Simulation summary

Crystal	Space group	Theory	ΔH_f [eV per atom]
ordered Ba0.5Sr0.5In	Pmm2	r2SCAN	-0.53